DFT results

compound & space group & case & method & remark & result \\
\hline
monoclinic HfO2 & - & N_O defect, 4e Wyckoff site with mixed coordination by hafnium (3) and oxygen (1), ⟨d⟩ = 2.19 Å over all neighbours & G₀W₀@r²SCAN + r²SCAN relaxation energies & a charge may not be stable; an unsure finite-size correction; the carriers may be the host's own; the host's gap may be too narrow; not converged with the cell's size; not checked against measurements & charge-state transition level (+4/+5) referenced to the VBM 0.23 eV \\
β-Si3N4 & - & Pt_Si defect, ground-state configuration in each charge state & HSE & not checked against measurements & charge-state transition level (0/+1) referenced to the VBM 0.83 eV; pressure coefficient of ε(+1/0) − E_V 0 meV/GPa; d(E_C − E_T)/dp, +1/0 level 14 meV/GPa \\
4H-SiC & - & B_Si–V_C center, at the h site of C and the k site of Si, spin moment 1 μB in charge state 0 and 0 μB in charge state -1 & r²SCAN & this method missed its lab check & acceptor ionization energy (−1/0) 2.31 eV; charge-state transition level (−1/0) under the CBM 0.30 eV \\
manganese atom replacing molybdenum next to a missing tellurium atom in a free-standing 2H-MoTe2 monolayer & - & - & r²SCAN+rVV10 & such values missed their lab check & charge-state transition level (−2/−1) referenced to the VBM 1.58 eV; charge-state transition level (−2/−1) under the CBM -0.41 eV; (-1/-2) transition level referenced to vacuum -3.49 eV \\
BN & F-43m, no. 216 & Cr_i defect & DD-RSH-CAM & a lower state may be missing; less sure for a partly filled d or f shell; this method missed its lab check & charge-state transition level (+2/+3) referenced to the VBM 0.89 eV; charge-state transition level (+2/+3) under the CBM 5.65 eV; charge-state transition level (+1/+2) referenced to the VBM 2.16 eV; charge-state transition level (+1/+2) under the CBM 4.38 eV; charge-state transition level (0/+1) referenced to the VBM 3.69 eV; donor ionization energy (0/+1) 2.85 eV \\
sinoite (Si2ON2) & - & Ir_Si defect & r²SCAN with HSE06 band edges & spin-orbit coupling matters here, and is left out; less sure for a partly filled d or f shell; the host's gap may be too narrow & charge-state transition level (0/+1) referenced to the VBM 2.12 eV; donor ionization energy (0/+1) 4.49 eV; acceptor ionization energy (−1/0) 3.49 eV; charge-state transition level (−1/0) under the CBM 3.13 eV; charge-state transition level (−2/−1) referenced to the VBM 4.38 eV; charge-state transition level (−2/−1) under the CBM 2.23 eV \\
HfZrO4 & P-1, no. 2 & B_O defect, ordered alloy, Wyckoff position 2i with 1 Hf, 2 Zr and 1 O neighbors at an average distance of 2.20 Å & DD-RSH-CAM & an unsure finite-size correction & charge-state transition level (+3/+5) referenced to the VBM 3.99 eV; charge-state transition level (+3/+5) under the CBM 2.53 eV \\
quartz (SiO2) & P3_221, no. 154 & As_Si–H_i center, M_tot = 1 μ_B at q = +1, M_tot = 0 μ_B at q = 0, metastable state at q = 0 & HSE & one charge is never the lowest (negative U) & charge-state transition level (0/+1) referenced to the VBM 2.14 eV; donor ionization energy (0/+1) 5.68 eV \\